Simulation summary

Task: estimate the SevenNet-l3i5 (machine-learned potential) result for Al₅As₃Se₃ in No. 25.
Answer: E_form -0.65 eV atom⁻¹

Q: What does PBEsol give for InGaAlAs₃ in No. 8?
A: The electron effective mass m* is 0.04 m_0.

Task: estimate the PBEsol result for ilmenite-type CdSnO₃ (-2.4% isotropic strain within the (10-10) plane).
Answer: E_strain 9.651 meV per atom and half-trace of the in-plane stress tensor (compression negative) -5.022 GPa

Task: estimate the PBEsol result for MnPtBr6 in R-3.
Answer: electron effective mass m* 0.65 m_0